First-principles data

At the scalar-relativistic r2SCAN level, the isolated neutral Re–Os diatomic system (Φ = V/VC, with VC the bare-nucleus Coulomb repulsion, lowest electronic state found) (remark: not checked against measurements; lacks spin-orbit coupling, which matters here) shows a screening function (1.8 Å apart) of -3.38e-05 and a screening function (2 Å apart) of -8.9e-05.